{"formula": "monoclinic hafnium oxide", "sg": "P2_1/c", "case": "Nb_Hf–Y_Hf complex, charge -1, spin 1/2, about C1 symmetry, nucleus: Hf with 7 O at 2.06 to 2.25 Å, 3.44 Å from the atom with the most spin", "xc": "DD-PBE0 on HSE06 geometries", "net unpaired spin inside the atomic Voronoi polyhedron [electrons]": 0.004}